Computed values

Formula & Case & Theory & Remark & Result \\
\hline
hydroxylated ($\bar{1}$11) surface of monoclinic HfO$_{2}$ with 2.3 terminal and 2.3 bridging OH groups per nm² & O atom (bonded to C, and to Hf of the surface; O-C 1.28 Å, O-surface Hf 2.22 Å) of intact adsorbed W(CO)6, areal coverage of 0.76 per square nanometer & r2SCAN ΔSCF on r2SCAN+rVV10 geometries & its lab check passed, but had no case like this; a bond of the surface opens & BE(O 1s) relative to E$_{vac}$ of the surface prior to adsorption (single-line experimental calibration) 536.51 eV; O 1s core-level shift with respect to the substrate line 1.31 eV; O 1s BE shift from the substrate line (initial-state part only) 0.80 eV; ΔBE_final(O 1s) vs. substrate peak 0.51 eV \\
OH-terminated α-cristobalite SiO$_{2}$(101) bearing 4.9 single Si–OH groups per square nanometer & surface O atom (bonded to H and Si, and to Hf of the adsorbate; 0.2 Å below the adsorbate-free surface's top heavy atom) beside the adsorbed product of the step Ga-O-H* + HfCl4 → Ga-O-HfCl3* + HCl (earlier: GaMe3 binds at O-H and loses Me as CH4, then H2O replaces the grafted group's Me with OH, releasing CH4 (twice)), areal coverage of 0.61 per square nanometer & r2SCAN ΔSCF on r2SCAN+rVV10 geometries & its lab check passed, but had no case like this; the product may have lower forms & BE(O 1s) relative to E$_{vac}$ of the surface prior to adsorption (single-line experimental calibration) 539.02 eV; O 1s core-level shift with respect to the substrate line 1.05 eV; O 1s BE shift from the substrate line (initial-state part only) 1.04 eV; ΔBE_final(O 1s) vs. substrate peak 0.01 eV \\
Al$_{2}$O$_{3}$ (amorphous, 7.2 surface OH per nm²) & surface O atom (bonded to H and 2 Al; donating an H bond to Cl; 2.5 Å below the adsorbate-free surface's top heavy atom) beside intact adsorbed HfCl4, areal coverage of 0.90 per square nanometer & r2SCAN ΔSCF on r2SCAN+rVV10 geometries & its lab check passed, but had no case like this; one small patch, and a learned potential made the glass; the surface is metastable, as it has a lower form; a bond of the surface opens & BE(O 1s) relative to E$_{vac}$ of the surface prior to adsorption (single-line experimental calibration) 538.24 eV; O 1s core-level shift with respect to the substrate line 2.20 eV; O 1s BE shift from the substrate line (initial-state part only) 1.59 eV; ΔBE_final(O 1s) vs. substrate peak 0.61 eV \\
bare amorphous InGaZnO4 & surface O atom (bonded to Ga and 2 In; 2.9 Å below the adsorbate-free surface's top heavy atom) beside reacted (3-dimethylaminopropyl)dimethylindium (split into C6H15InN (on O) and CH3 (on In)), coverage 0.86 per nm² & PBEsol ΔSCF on r2SCAN+rVV10 geometries & its lab check passed, but had no case like this; one small patch, and a learned potential made the glass; other products may be lower & BE(O 1s) relative to E$_{vac}$ of the surface prior to adsorption (single-line experimental calibration) 535.88 eV; O 1s core-level shift with respect to the substrate line -0.21 eV \\